{"formula": "Sr2PaP3", "sg": "C2/m", "xc": "r²SCAN", "clamped-ion permittivity ε∞ computed with the r2SCAN functional": 10.17}